Computed values

DFT (PBEsol) run on Nb6CN2 (P-3m1), under biaxial strain of -2% in the (0001) plane finished: elastic strain energy = 16.17 meV/atom, average in-plane stress (σ_xx + σ_yy)/2 (tensile > 0) = -9.129 GPa
PBE+D3(BJ) run on InGa2Sb3 (Imm2), under biaxial strain of -1% in the (001) plane finished: elastic strain energy = 1.406 meV/atom, average in-plane stress (σ_xx + σ_yy)/2 (tensile > 0) = -0.724 GPa
SevenNet-l3i5 (machine-learned potential) run on ordered TiSi0.75Ge0.25 (P2/m), +0.8% [001] uniaxial strain (remark: doubtful) finished: elastic strain energy = 0.255 meV/atom, applied uniaxial stress (σ > 0 for tension) = 0.710 GPa
DFT (PBEsol) run on ordered In0.4Ga0.6As (I-4m2), +1.5% [110] uniaxial strain finished: elastic strain energy = 1.071 meV/atom, applied uniaxial stress (σ > 0 for tension) = 0.951 GPa
DFT (PBEsol) run on Ge3Si3N8 (Cc), +3% biaxial strain in the (001) plane, other dimensions held finished: elastic strain energy = 29.03 meV/atom, average in-plane stress (σ_xx + σ_yy)/2 (tensile > 0) = 13.06 GPa
MACE-MPA-0 (machine-learned potential) run on In3Ga2AlN6 (Cm), +2.4% [001]/[010] shear strain finished: elastic strain energy = 1.474 meV/atom, σ_shear = 1.449 GPa
DFT (PBE) run on LaAgSTe (P21/c), -1.6% biaxial strain in the (010) plane finished: elastic strain energy = 3.856 meV/atom, average in-plane stress (σ_xx + σ_yy)/2 (tensile > 0) = -1.505 GPa
DFT (PBEsol) run on K3TaNb2O9 (Amm2), under biaxial strain of +1.5% in the (100) plane finished: elastic strain energy = 3.876 meV/atom, average in-plane stress (σ_xx + σ_yy)/2 (tensile > 0) = 3.228 GPa
GFN1-xTB (tight binding) run on In6P5As (C222), +2.4% biaxial strain in the (001) plane finished: elastic strain energy = 6.767 meV/atom, average in-plane stress (σ_xx + σ_yy)/2 (tensile > 0) = 1.674 GPa
DFT (PBE) run on NiAgAl2 (R3m), under biaxial strain of +3% in the (0001) plane (remark: doubtful) finished: elastic strain energy = 13.46 meV/atom
DFT-LDA run on SnPbSi2Ge4 (I-4), under biaxial strain of -1% in the (001) plane finished: elastic strain energy = 1.841 meV/atom, average in-plane stress (σ_xx + σ_yy)/2 (tensile > 0) = -1.254 GPa
DFT (PBEsol) run on calcium lanthanum sulphide (I-42d), under biaxial strain of -2% in the (001) plane finished: elastic strain energy = 9.081 meV/atom, average in-plane stress (σ_xx + σ_yy)/2 (tensile > 0) = -3.369 GPa
CHGNet 0.3.0+D3(BJ) (machine-learned potential) run on LaSi2NbO8 (I-4m2), under biaxial strain of +2.4% in the (100) plane finished: elastic strain energy = 16.82 meV/atom, average in-plane stress (σ_xx + σ_yy)/2 (tensile > 0) = 8.958 GPa
DFT-LDA run on cubic NaTaO3 (Pm-3m), +3% biaxial strain in the (001) plane finished: elastic strain energy = 33.52 meV/atom, average in-plane stress (σ_xx + σ_yy)/2 (tensile > 0) = 14.10 GPa
MEAM (force field) run on CoFe2 (Fmmm), under biaxial strain of -3% in the (001) plane finished: elastic strain energy = 25.22 meV/atom, average in-plane stress (σ_xx + σ_yy)/2 (tensile > 0) = -12.43 GPa
MACE-MPA-0 (machine-learned potential) run on potassium metaarsenite (Pbcm), under biaxial strain of +1% in the (100) plane finished: elastic strain energy = 0.987 meV/atom, average in-plane stress (σ_xx + σ_yy)/2 (tensile > 0) = 0.791 GPa
PET-OMAD-S (machine-learned potential) run on ordered Ta0.5Nb0.5As0.5P0.5 (Imm2), under biaxial strain of +0.8% in the (001) plane finished: elastic strain energy = 1.823 meV/atom, average in-plane stress (σ_xx + σ_yy)/2 (tensile > 0) = 2.344 GPa
DFT (PBE) run on ordered SnSe0.5Te0.5 (R-3m), +4.5% [1-100] uniaxial strain finished: elastic strain energy = 9.593 meV/atom, applied uniaxial stress (σ > 0 for tension) = 2.281 GPa
EAM (force field) run on MgAg6 (I4/mmm), +1% [100] uniaxial strain finished: elastic strain energy = 0.392 meV/atom, applied uniaxial stress (σ > 0 for tension) = 0.683 GPa
CHGNet 0.3.0+D3(BJ) (machine-learned potential) run on ordered In0.4Ga0.4Al0.2N (C2221), -0.5% [010] uniaxial strain finished: elastic strain energy = 0.061 meV/atom, applied uniaxial stress (σ > 0 for tension) = -0.282 GPa
MACE-MPA-0 (machine-learned potential) run on WCrGe2Si2 (Amm2), +2% biaxial strain in the (100) plane finished: elastic strain energy = 13.59 meV/atom, average in-plane stress (σ_xx + σ_yy)/2 (tensile > 0) = 7.298 GPa
DFT (PBEsol) run on NiZnSn2 (P-3m1), under biaxial strain of -2% in the (0001) plane (remark: doubtful) finished: elastic strain energy = 8.788 meV/atom
SevenNet-l3i5 (machine-learned potential) run on Cs2Pt3S2Se2 (Fmm2), -1.5% uniaxial strain along [100] finished: elastic strain energy = 0.553 meV/atom, applied uniaxial stress (σ > 0 for tension) = -0.379 GPa
PBE+D3(BJ) run on ordered In0.5Ga0.5S (P-6m2), -1.2% [0001] uniaxial strain finished: elastic strain energy = 0.503 meV/atom, applied uniaxial stress (σ > 0 for tension) = -0.471 GPa
CHGNet 0.3.0 (machine-learned potential) run on WNi (P4/mmm), under biaxial strain of +1.6% in the (001) plane finished: elastic strain energy = 4.542 meV/atom, average in-plane stress (σ_xx + σ_yy)/2 (tensile > 0) = 3.363 GPa
DFT (PBEsol) run on Zr4O7Te (Pmm2), -1.2% uniaxial strain along [010] finished: elastic strain energy = 1.124 meV/atom, applied uniaxial stress (σ > 0 for tension) = -2.162 GPa
non-SCC DFTB (tight binding) run on silicon(IV) oxide (Ama2), under biaxial strain of +2% in the (100) plane finished: elastic strain energy = 2.619 meV/atom, average in-plane stress (σ_xx + σ_yy)/2 (tensile > 0) = 1.510 GPa
PET-MAD-S 1.6 (machine-learned potential) run on Pb2SnTiO6 (P4mm), -1.2% [110] uniaxial strain finished: elastic strain energy = 1.176 meV/atom, applied uniaxial stress (σ > 0 for tension) = -2.342 GPa
DFT (PBEsol) run on indium monoarsenide, under biaxial strain of -1.2% in the (111) plane finished: elastic strain energy = 2.969 meV/atom, average in-plane stress (σ_xx + σ_yy)/2 (tensile > 0) = -1.428 GPa
PET-OMAD-S (machine-learned potential) run on ordered SnS1.25Se0.75, 2D sheet, in-plane uniaxial ε = +1%, ⊥ shortest lattice translation finished: elastic strain energy = 0.750 meV/atom, in-plane uniaxial stress (+ tensile, − compressive) = 0.595 N/m
PET-OMat-S (machine-learned potential) run on Ru3RhCo2Al6 (Cm), -2.4% biaxial strain in the (001) plane finished: elastic strain energy = 19.48 meV/atom, average in-plane stress (σ_xx + σ_yy)/2 (tensile > 0) = -10.60 GPa
MACE-MPA-0 (machine-learned potential) run on Ni4AgAuSn2 (P4/mmm), +0.75% biaxial strain in the (001) plane finished: elastic strain energy = 0.242 meV/atom, average in-plane stress (σ_xx + σ_yy)/2 (tensile > 0) = 0.360 GPa